Computed values

Task: estimate the HSE06 result for CaAl2ThO6 (Pmn21).
Answer: calculated Eg 7.0 eV

Q: What does HSE06, on the structure from HSEsol give for tetragonal AsBeNa (P4/nmm)?
A: The HSE06 electronic dielectric constant is 7.29.

Q: What does r2SCAN give for cubic CdS4Ti2 (Fd-3m)?
A: The cell volume per atom is 20 Å³/atom.

Task: estimate the r2SCAN+U+rVV10 result for triclinic Cl9Cs3Mn2 (P1).
Answer: largest site-resolved magnetic moment 3.73 μB, saturation magnetization 0.00 T and FM stabilisation energy against the most favourable competing order -1.7 meV per magnetic atom

Task: estimate the r2SCAN+D4 result for triclinic (PH2Cl)(PCl3)(POCl3)·H2O (P1).
Answer: formation energy per atom -0.9 eV/atom

Task: estimate the r2SCAN result for tetragonal Be2ClN (I-42d).
Answer: cell volume per atom 11 Å³/atom

Task: estimate the LAK result for hexagonal KPSr (P63/mmc).
Answer: formation energy per atom -0.8 eV/atom

Task: estimate the r2SCAN+rVV10 result for rhombohedral LaMoN3 (R3c).
Answer: calculated density 7.08 g/cm³, ΔE vs. competing phases -24 meV per atom and energy of cohesion 6.09 eV/atom